Calculated properties

HfSnZnN (hafnium tin zinc nitride) (space group Cmcm); rVV10; density of states within about 0.2 eV of the Fermi level 0.287 states/eV per atom